Task: estimate the HSE06 result for Si_Hf point defect close to the interface of amorphous HfO2 on amorphous SiO2 (at a depth of 0.3 Å in amorphous HfO2 from interface 2, 7-fold coordinated by O) (remark: one site in one model; a metastable level; the glass itself may hold the carrier; not converged with the cell's size; this method missed its lab check).
Answer: E − E_V of amorphous HfO2 for the vertical -1 → 0 transition 4.16 eV, E_relax after vertical transition (-1 → 0) 1.16 eV and ΔQ (0/-1) 5.0 amu^½ Å